| crystal | case | theory | remark | E_seg vs. substitutional solute in bulk Ir (E_seg < 0: segregation favored) [eV] |
|---|---|---|---|---|
| Mn at the Σ9 (114)[1-10] symmetric tilt grain boundary in fcc Ir | substituting for Ir 1.7 Å from the boundary plane, one solute atom per 1.25 nm² | DFT-r2SCAN | this method missed its lab check | -0.11 |